Computed values

Ca7Ti2La amorphous alloy / r2SCAN (remark: a learned potential made the glass; the alloy has partly unmixed; some cells are partly ordered; this method failed its lab check) / κe + κph at 300 K 5.73 W m-1 K-1 / κel(300 K) 5.38 W m-1 K-1 / phonon thermal conductivity at 300 K 0.35 W m-1 K-1